Calculated properties

Crystal & Space group & Method & Result \\
\hline
Pt$_{3}$Ge$_{2}$ & Pnma & r²SCAN & reflectance (450 nm) 51 %; reflectance (550 nm) 53 %; reflectance (633 nm) 55 %; reflectance (650 nm) 56 % \\
GdPdAuSi$_{2}$ & I$\bar{4}$m2 & r²SCAN & electrons per atom (filled shells, Au 5d) 9.5; band centre from the Fermi level (filled shells, Au 5d) -5.81 eV; electrons per atom (filled shells, Si 3p) 3.0; band centre from the Fermi level (filled shells, Si 3p) -3.90 eV \\
C$_{11}$H$_{16}$N$_{4}$O$_{2}$S & P$\bar{1}$ & r²SCAN+rVV10 & electron effective mass 21.00 m_e \\
Ca$_{3}$LaAl$_{8}$ & R3m & r²SCAN & unscreened plasma energy of free electrons 4.19 eV; least unscreened plasma energy over polarisations 3.90 eV; lowest plasmon 13.17 eV; plasmonic quality −ε1/ε2 at 633 nm 0.24; sunlight absorbed by an opaque piece 35 %; daylight through a 10 nm film 20 % \\